orthorhombic CaNiAu [Imma] by r2SCAN meta-GGA → electron-phonon coupling constant λ 0.177, mean free path of electrons at 300 K 12.22 nm